DFT results

formula & symmetry & theory & result \\
\hline
tetragonal Hf3 Ru4 Zn1 & No. 123 & r2SCAN & Hf 5d partial density of states at the Fermi level per eV per Hf atom 0.28; Ru 4d partial density of states at the Fermi level per eV per Ru atom 0.41; Zn 3d partial density of states at the Fermi level per eV per Zn atom 0.026 \\
hexagonal B1 Ir2 Zn1 & No. 194 & r2SCAN & Ir 5d partial density of states at the Fermi level per eV per Ir atom 0.47; Zn 3d partial density of states at the Fermi level per eV per Zn atom 0.015; B 2p partial density of states at the Fermi level per eV per B atom 0.16 \\
NiSnS & Pca21 & r2SCAN & Ni 3d partial density of states at the Fermi level per eV per Ni atom 0.15; Sn 5s partial density of states at the Fermi level per eV per Sn atom 0.019; Sn 5p partial density of states at the Fermi level per eV per Sn atom 0.042; S 3p partial density of states at the Fermi level per eV per S atom 0.073 \\
tetragonal Sc5 Sn3 & No. 140 & r2SCAN & Sc 3d partial density of states at the Fermi level per eV per Sc atom 0.72; Sn 5s partial density of states at the Fermi level per eV per Sn atom 0.005; Sn 5p partial density of states at the Fermi level per eV per Sn atom 0.066 \\
orthorhombic Ag6 Ca5 In1 & No. 71 & r2SCAN & Ca 3d partial density of states at the Fermi level per eV per Ca atom 0.58; Ag 4d partial density of states at the Fermi level per eV per Ag atom 0.027; In 5s partial density of states at the Fermi level per eV per In atom 0.072; In 5p partial density of states at the Fermi level per eV per In atom 0.66 \\
tetragonal Ag1 Mo1 Sc2 & No. 123 & r2SCAN & Sc 3d partial density of states at the Fermi level per eV per Sc atom 0.66; Mo 4d partial density of states at the Fermi level per eV per Mo atom 1.26; Ag 4d partial density of states at the Fermi level per eV per Ag atom 0.042 \\
hexagonal Ag5 Mg1 & No. 189 & r2SCAN & Ag 4d partial density of states at the Fermi level per eV per Ag atom 0.033 \\
hexagonal Nd2 Rh1 Si3 & No. 191 & r2SCAN & Nd 5d partial density of states at the Fermi level per eV per Nd atom 0.50; Rh 4d partial density of states at the Fermi level per eV per Rh atom 0.38; Si 3p partial density of states at the Fermi level per eV per Si atom 0.24 \\
rhombohedral Cs4 Pa1 S8 Y3 & No. 166 & r²SCAN+rVV10 & Y 4d partial density of states at the Fermi level per eV per Y atom 0.74; Pa 6d partial density of states at the Fermi level per eV per Pa atom 0.79; Pa 5f partial density of states at the Fermi level per eV per Pa atom 2.64; S 3p partial density of states at the Fermi level per eV per S atom 0.047 \\
orthorhombic Rh3 Ru3 Ta2 & No. 47 & r2SCAN & Ta 5d partial density of states at the Fermi level per eV per Ta atom 0.40; Ru 4d partial density of states at the Fermi level per eV per Ru atom 1.20; Rh 4d partial density of states at the Fermi level per eV per Rh atom 0.62 \\
rhombohedral Bi1 Cd2 Hf1 O6 & No. 146 & r2SCAN & Bi 6s partial density of states at the Fermi level per eV per Bi atom 0.37; Bi 6p partial density of states at the Fermi level per eV per Bi atom 0.004; Cd 4d partial density of states at the Fermi level per eV per Cd atom 0.006; Hf 5d partial density of states at the Fermi level per eV per Hf atom 0.078; O 2p partial density of states at the Fermi level per eV per O atom 0.16 \\
monoclinic Ag3 Mg1 Se6 Y2 & No. 12 & r2SCAN & Ag 4d partial density of states at the Fermi level per eV per Ag atom 0.25; Y 4d partial density of states at the Fermi level per eV per Y atom 0.072; Se 4p partial density of states at the Fermi level per eV per Se atom 0.48 \\